Calculated properties

CuZnGa2In2O8 (Pm, no. 6), uniaxially strained by +2% along [010] by r2SCAN => maximum distance from O to its first-shell neighbors 2.226 Å, mean lateral strain ε_lat -0.802 %
triclinic disilver dimolybdate, (100)-plane biaxial strain: +2% by HSE06 => maximum distance from O to its first-shell neighbors 2.037 Å, perpendicular strain ε_⊥ along the (100) normal -1.939 %
Sc2O3 (Pbca), +1.2% biaxial strain in the (100) plane by HSE06 => maximum distance from O to its first-shell neighbors 2.237 Å, perpendicular strain ε_⊥ along the (100) normal -0.904 %
C10HgMn2O10 (P-1), at 4.5 GPa by r²SCAN+rVV10 => maximum distance from O to its first-shell neighbors 1.147 Å, volumetric strain -15.49 %
Cu2SrO3 (Pmmn, no. 59) by PBEsol => maximum distance from O to its first-shell neighbors 1.962 Å
C8H8O2Te2 (P-1, no. 2), P = 6 GPa by r²SCAN+D3(BJ) => maximum distance from O to its first-shell neighbors 1.257 Å, volumetric strain -21.11 %
alpha-plumbic oxide, P = 6 GPa by r2SCAN => maximum distance from O to its first-shell neighbors 2.230 Å, volumetric strain -4.780 %
Pd3Ba2O5 (Cmmm, no. 65), P = 20 GPa by r2SCAN => maximum distance from O to its first-shell neighbors 2.011 Å, volumetric strain -15.25 %
CH3N3O2S (P-1, no. 2) by r²SCAN+D3(BJ) => maximum distance from O to its first-shell neighbors 1.438 Å
AuAgLa2O4 (P-1, no. 2) by HSE06 => maximum distance from O to its first-shell neighbors 2.442 Å
GaNbO4 (C2/m), -0.75% uniaxial strain along [100] by HSE06 => maximum distance from O to its first-shell neighbors 2.161 Å, mean lateral strain ε_lat 0.246 %
Hf2PbSrO6 (Imm2, no. 44), (100)-plane biaxial strain: +0.75% by HSE06 => maximum distance from O to its first-shell neighbors 2.089 Å, perpendicular strain ε_⊥ along the (100) normal -0.482 %
Zr2N2O (C2/m), +3% biaxial strain in the (100) plane by r2SCAN => maximum distance from O to its first-shell neighbors 2.496 Å, perpendicular strain ε_⊥ along the (100) normal -3.527 %
K2CuC2O6 (Fdd2), at 6 GPa by r2SCAN => maximum distance from O to its first-shell neighbors 1.307 Å, volumetric strain -13.14 %
Pb3GeO8 (P2, no. 3), (001)-plane biaxial strain: -3% by r2SCAN => maximum distance from O to its first-shell neighbors 2.190 Å, perpendicular strain ε_⊥ along the (001) normal 2.921 %
C15H30InN3O3S3 (P-1, no. 2), P = 1.5 GPa by r²SCAN+D3(BJ) => maximum distance from O to its first-shell neighbors 1.277 Å, volumetric strain -9.950 %